First-principles data

r²SCAN, from the optical spectrum gives cubic K1 O3 Tc1 [Pm-3m, cubic] a ħω_p (Drude) of 4.11 eV. r²SCAN+rVV10 predicts that tetragonal Ba4 Bi3 O1 Rb1 [I4/mcm, tetragonal] has a D_calc of 6.16 g/cm^3, a formation energy ΔEcp relative to the most competing phases of -23 meV atom⁻¹ and an E_coh of 3.72 eV/atom.